* one Zn atom on unsupported monolayer h-BN with one missing B atom: RPBE on r2SCAN+rVV10 geometries (remark: the same calculation in r2SCAN+rVV10 missed its lab check) binding strength at the deepest site, measured from the isolated atom (positive if bound) 4.01 eV, penetration transition-state energy vs. free atom -3.19 eV, ΔE at the most stable site, relative to an adatom on the defect-free sheet -4.11 eV, transition-state energy for passing through the sheet, relative to an adatom on the pristine sheet -3.29 eV
* borophosphosilicate glass with three B and two P to 14 Si (modelled as Si28B6P4O75), one Xe atom, at one cell's bottleneck, centred 1.57 Å from the nearest atom of the undisturbed glass, closest contact Xe to O 2.83 Å: r2SCAN+rVV10 (remark: not checked against measurements; the glass is a bond-switching model; a lower path may be missing) activation energy for permeation, from the gas phase to the top of the easiest path through the glass 2.41 eV, diffusion barrier (highest point on the lowest-barrier path through the glass, relative to the lowest-energy site) 2.43 eV, ZPE-corrected minus uncorrected permeation barrier 0.02 eV
* near-interface oxygen vacancy in a-SiO<sub>2</sub>/a-InGaZnO<sub>4</sub>, structural model 2, mixed In/Si coordination (1 In, 1 Si), 1.8 Å inside a-SiO<sub>2</sub> from interface 2: DFT (r2SCAN) (remark: one site in one model; one charge is only metastable; not converged with the cell's size; the same calculation in HSE06 missed its lab check) Fermi level above the amorphous InGaZnO<sub>4</sub> VBM at which charge states +2 and +1 have equal formation energy 2.45 eV, Fermi level above the amorphous InGaZnO<sub>4</sub> VBM at which charge states +2 and 0 have equal formation energy 1.96 eV
* a-In–Ga–Zn–O with cation ratio In:Ga:Zn = 2:1:3, O atom (neighbours Ga at 1.81 Å (which has 3 O), Ga at 1.83 Å (4 O), In at 2.18 Å (6 O); 3.02 Å from the defect) at an O vacancy (charge +1; the missing O was bonded to 1 Ga and 3 Zn; nearest metals Ga at 1.8 Å, Zn at 1.9 Å, Zn at 2.4 Å, Zn at 2.4 Å and Zn at 3.3 Å): DFT (r2SCAN) (remark: not checked against measurements; a learned potential made the glass; it may ionize in a larger cell; this form is never the stable one in HSE06) ¹⁷O a<sub>iso</sub> -19.8 MHz, smallest-magnitude ¹⁷O A-tensor principal component -9.9 MHz, intermediate-magnitude principal value of the ¹⁷O hyperfine tensor -10.2 MHz, largest-magnitude principal component of the oxygen-17 hyperfine interaction -39.4 MHz
* boron-doped wurtzite AlN (2.08% of cation sites), cell and ions relaxed to zero stress, one Al<sub>47</sub>BN<sub>48</sub> SQS cell, single ferroelectric domain: r2SCAN+rVV10 (remark: not checked against measurements) C11 412 GPa, C12 141 GPa, C13 108 GPa, C33 388 GPa, C44 124 GPa
* bare TiSi<sub>2</sub> (001) substrate (C54 phase), surface Ti atom (bonded to 8 Si, and to O of the adsorbate; level with the adsorbate-free surface's top heavy atom; one of 2 alike) beside intact adsorbed CF3COOH, adsorbed at a surface density of 0.64 × 10¹⁴ per cm²: r2SCAN on r2SCAN+rVV10 geometries (remark: the thin slab distorts; the surface is metastable, as it has a lower form) Ti Bader charge (ground state) 1.29 e, Bader charge on core-ionised Ti, counting the hole's positive charge 0.89 e
* NaCl-type MgO with 1 Be substituted for Mg per 16 formula units, epitaxial (001) film fully strained on TiN, monoclinic Cm phase: DFT (LDA) (remark: not checked against measurements) strain energy with respect to the stress-free structure 1.5 meV per formula unit, average in-plane stress σ<sub>avg</sub> (> 0 for tension) 2.1 GPa, applied biaxial strain (positive for tension) 0.66 %
* amorphous InGaZnO4 (cooled at 270 K/ps), Zn atom (bonded to 4 O at 1.95 to 2.05 Å), defect-free, quenched sample 5: r2SCAN with semicore states (remark: such values missed their lab check; a learned potential made the glass) C_Q(⁶⁷Zn) 21.8 MHz
* Ta<sub>3</sub>B<sub>2</sub> [No. 127], r2SCAN-optimized geometry: PBEsol + Boltzmann transport with a constant mean free path (remark: the same calculation in r2SCAN missed its lab check) apparent Hall density at T = 295 K based on the magnitude of the average R<sub>H</sub> 2.38 ×10²² cm⁻³, μ<sub>H</sub>/λ at 295 K (mean free path λ in nm) 1.79 cm² V⁻¹ s⁻¹
* CH<sub>3</sub>N(CH)CH<sub>3</sub>* dissociation to CH<sub>3</sub>N(C)CH<sub>3</sub>* + H* at the (0001) surface of cobalt: r2SCAN+rVV10//rev-vdW-DF2 (remark: the same calculation in rev-vdW-DF2 missed its lab check) forward activation barrier from the adsorbed reactant 0.19 eV
* wurtzite ZnO [P63mc], Mo on Zn's site, charge +4, no free-carrier scattering, 1e20 defects/cm³: HSE06 (partly with r2SCAN force constants) + T-matrix and Boltzmann transport (remark: the same calculation in r2SCAN missed its lab check on dopants that give free carriers; the change in the bonds probably reaches beyond the atoms calculated; rough, as an atom is too loosely held to be harmonic) average phonon-defect scattering rate at 1.5 THz due to the mass difference only 0.23 ns⁻¹, average phonon-defect scattering rate at 2 THz due to the mass difference only 0.97 ns⁻¹, average phonon-defect scattering rate at 3 THz due to the mass difference only 13 ns⁻¹, average phonon-defect scattering rate at 4 THz due to the mass difference only 11 ns⁻¹
* Si<sub>3</sub>Ge (space group P-4m2) with 12.5% of the Ge atoms replaced by Te (1.5×10²¹ cm⁻³), ordered alloy, periodic dopants in charge state q = 0, undoped lattice parameters from r2SCAN, w/o SOC: DFT (r2SCAN) (remark: not checked against measurements) rms electron–defect scattering matrix element of the dopant multiplied by supercell volume Ω, for q = 1.14 Å⁻¹ at 0.20 eV from the conduction band edge 160 eV Å³
* AlN, interstitial nickel (Ni<sub>i</sub>), most stable configuration on the diffusion path: DFT (PBEsol) (remark: not checked against measurements) relaxation volume ΔV<sub>rel</sub> of the 0 charge state 10.7 Å3
* gas-phase reaction Se(OEt)2 → Se(OH)(OEt) + C2H4: CCSD(T)//PBE0-D3(BJ) (remark: not checked against measurements) ΔH_298K for the reaction 64.6 kJ/mol
* amorphous In2O3, O atom (bonded to 3 In at 2.11 to 2.13 Å), defect-free, quenched sample 3: DFT (r2SCAN) (remark: such values missed their lab check; a learned potential made the glass) C_Q(¹⁷O) 2.54 MHz, quadrupole asymmetry parameter η 0.76
* a-In–Ga–Zn–O with cation ratio In:Ga:Zn = 1:3:2, Zn atom (bonded to 4 O; to 5 O without the defect; 2.31 Å from the defect) at an O vacancy holding two H (charge +2; as one H on metal and a hydroxyl; the missing O was bonded to 1 In, 1 Ga and 2 Zn; nearest metals Ga at 1.7 Å, Zn at 2.1 Å, Zn at 2.3 Å, In at 2.8 Å and Ga at 3.5 Å): DFT (r2SCAN) (remark: such values missed their lab check; a learned potential made the glass) C_Q(⁶⁷Zn) 26.6 MHz, quadrupole asymmetry parameter η 0.67
* intact Al–O bond near the amorphous Al<sub>2</sub>O<sub>3</sub>/amorphous InGa<sub>3</sub>Zn<sub>2</sub>O<sub>8</sub> interface, 1.9 Å into the amorphous Al2O3 from interface 1, total charge 0, reaction: Al-O + H2 → Al-H + H-O: RPBE + transition-state theory with a kT/h prefactor (remark: one path at one site in one model; the bonds that change differ from those named; not checked against measurements) order of magnitude, log10(k/s⁻¹), of the forward rate with zero-point vibrational energy correction at 125 °C 2.1, order of magnitude, log10(k/s⁻¹), of the forward rate with zero-point vibrational energy correction at 400 °C 6.8
* amorphous Al<sub>2</sub>O<sub>3</sub> with 7.2 OH groups/nm², C atom (in C12H31N4W; bonded to 3 H and N; 0.9 Å above the adsorbate-free surface's top heavy atom) of reacted W(NtBu)2(NMe2)2 (turned into C12H31N4W (with H from the slab, on O)), adsorbed at a surface density of 0.45 × 10¹⁴ per cm²: PBEsol ΔSCF on r2SCAN+rVV10 geometries (remark: its lab check passed, but had no case like this; one small patch, and a learned potential made the glass; the surface is metastable, as it has a lower form; other products may be lower) C 1s binding energy (referenced to the vacuum level of the adsorbate-free surface, calibrated to one measured line) 291.41 eV
* CF3CHO adsorbed on Ru(0001): rev-vdW-DF2 (remark: this method missed its lab check on binding energies) ΔG of adsorption at 200 °C and a pressure of 10 Pa, harmonic adsorbate model -0.18 eV, ΔG of adsorption at 300 °C and a pressure of 10 Pa, harmonic adsorbate model 0.10 eV, ΔG of adsorption at 400 °C and a pressure of 10 Pa, harmonic adsorbate model 0.38 eV
* CsCl-type NiAl(110) with 12.1 N/nm² at its interface with another CsCl-type NiAl(110), listed in order from bottom to top, close-packed rows aligned in plane: LDA + Landauer transport (remark: the same calculation in r2SCAN missed its lab check on sharp joins of pure metals; an idealized interface; its magnetic state is unsure; a lower structure may exist) specific resistance of the spin-up channel 6.10 fΩ m², spin-down channel area-specific resistance 6.10 fΩ m²
* a-In–Ga–Zn–O with cation ratio In:Ga:Zn = 1:2:1, O atom (of a hydroxyl; neighbours In at 2.21 Å (which has 6 O), In at 2.25 Å (5 O); H at 0.977 Å; 0.98 Å from the defect) at interstitial H (charge +1; as a hydroxyl; nearest metals Ga at 2.4 Å, In at 2.6 Å, In at 2.7 Å, In at 2.9 Å and In at 3.0 Å), broadening = 1 eV, energy calibrated to expt. ZnO peak: r2SCAN with half a core hole (remark: not checked against measurements; a learned potential made the glass) O K-edge σ<sub>abs</sub> at peak 1 of 3 0.93 Mb, peak absorption cross section at the oxygen K edge (2nd peak out of 3) 0.79 Mb, σ<sub>abs</sub> at the 3rd of 3 O K-edge peaks 1.22 Mb
* the gas-phase dissociative ionization e⁻ + BMeCl2 → BCl2⁺ + CH3 + 2 e⁻: ωB97M-V//ωB97X-D3(BJ) (remark: not checked against measurements) thermochemical onset at 0 K 11.82 eV
* N<sub>2</sub>H<sub>4</sub> on the 2×1 reconstructed Si(100) surface terminated by one F per dimer atom, adsorbed without dissociation, 0.85/nm²: HSE06-D3//r2SCAN+rVV10 (remark: not checked against measurements) binding energy to the surface (negative if bound) -0.73 eV
* Mo [No. 229], suspended 0.6 nm diameter [110]-oriented nanowire, 8 atoms per unit cell, T = 300 K, transport along the wire axis: DFT (r2SCAN) (remark: not checked against measurements; magnetic here, unlike the bulk, perhaps spuriously; functionals differ widely on its moments; another spin state competes; gapped, so only thermal carriers conduct and the value is very unsure; the k-mesh may miscount a channel) conductance in the ballistic limit 0.521 G₀, conductance per unit cross-section in the ballistic limit 0.143 ×10¹⁵ S/m², ballistic conductance per unit area normalised by its bulk value 0.125, conductivity relative to bulk at the same constant relaxation time 0.0190, fraction of the ballistic conductance carried by the more conductive spin channel 50 %
* gas-phase oxidative addition Mo(CH2CHCH2)Cp(CO) + CH3CH2I → Mo(CH2CHCH2)(C2H5)CpI(CO): ωB97X-D3(BJ) ΔS‡(298 K, 1 bar) relative to separated reactants on the singlet surface -196.1 J/(mol K), ΔZPVE from the separated reactants to the singlet TS 3.8 kJ/mol
* eta-MgZn2 [P63/mmc], r2SCAN structure: LAK + Boltzmann transport with a constant mean free path (remark: not checked against measurements) transverse Lorentz-force magnetoresistance Δρ/ρ (mean over three axes, B × MFP = 100 T nm) 4.2 %, transverse Lorentz-force magnetoresistance Δρ/ρ (mean over three axes, B × MFP = 1000 T nm) 100 %, orbital magnetoresistance with field parallel to current (average of three axes, B times mean free path = 100 T nm) 1.6 %, orbital magnetoresistance with field parallel to current (average of three axes, B times mean free path = 1000 T nm) 24 %
* Ir [Fm-3m], Cl migration by the interstitial mechanism, at the highest saddle for diffusion in three dimensions, Cl next to 7 Ir: DFT (r2SCAN) lower vibrational energy ħω of Cl perpendicular to the migration path (host atoms fixed) 66 meV, energy ħω of the higher of the two Cl modes transverse to the diffusion path (frozen lattice) 66 meV
* S in place of one Rh atom 0.5 Å below the Si-terminated MnP-type RhSi(011) surface, axes b < a < c, S relaxes off the site: r2SCAN+rVV10 on rescaled rev-vdW-DF2 geometries (remark: the same calculation in rev-vdW-DF2 missed its lab check on pure metals; metastable, as the impurity lies lower away from the site) E<sub>sub</sub> (S from H<sub>2</sub>S(g) − H<sub>2</sub>(g), Rh to Rh(s)) 1.12 eV, impurity segregation energy, E(this site) − E(same site type 3.3 Å deep) -1.94 eV
* C DB backed by three Si atoms near the 4H-SiC(11-20)/SiO<sub>2</sub> interface, 0.9 Å into the 4H-SiC from interface 1: hybrid DFT (HSE06) (remark: one site in one model) integrated spin density in charge state 0 1 μ_B, d(C–Si), shortest bond of the C atom, q = 0 1.814 Å, IAO charge of the C atom, charge state 0 -0.86 e, peak single-atom spin from Hirshfeld population analysis, on C, in the 0 charge state 0.60 μ_B
* Si-O scission by HF with H<sub>3</sub>PO<sub>4</sub> (aqueous, SiO<sub>2</sub> modeled as the cluster Si(OH)F<sub>2</sub>-OSiH<sub>3</sub>), associative reaction path, 1 M etchant as a preformed complex, 3 added explicit waters: PBE0-D3(BJ)/SMD//B3LYP-D4 (remark: this method missed its lab check; in ωB97M-V/SMD it lies below a neighboring minimum, so is no barrier from that side) ΔG‡(TS2, H transfer) measured from the separated reactants at 25 °C 38.5 kJ/mol, G<sub>rel</sub> of the 3rd TS (Si-O bond-breaking step, T = 25 °C, zero at isolated reactants) 40.5 kJ/mol
* (001)-oriented polar orthorhombic Hf<sub>0.5</sub>Zr<sub>0.5</sub>O<sub>2</sub> (space group Pca2_1) between short-circuited tantalum-terminated TaN(111) electrodes, 6 cation planes thick, ordered alloy, rock-salt TaN strained to fit the film, abrupt single-domain model, polarization counted from cubic fluorite, planes counted from the interface that the polarization points away from: r2SCAN+rVV10 (remark: not checked against measurements; an electrode reconstructed) DOS(E<sub>F</sub>) of cation plane 1 0.23 per eV per cation, DOS(E<sub>F</sub>) of cation plane 2 0.011 per eV per cation, DOS(E<sub>F</sub>) of cation plane 3 0.0010 per eV per cation, DOS(E<sub>F</sub>) of cation plane 4 0.00078 per eV per cation, DOS(E<sub>F</sub>) of cation plane 5 0.0077 per eV per cation, DOS(E<sub>F</sub>) of cation plane 6 0.18 per eV per cation
* gaseous Mn(O2CH), name: (formato)manganese: ωB97M-V//ωB97X-D3(BJ) (remark: the quintet is spin-contaminated, so the true gap may differ much) electronic energy difference E(quintet) − E(septet) 0.35 eV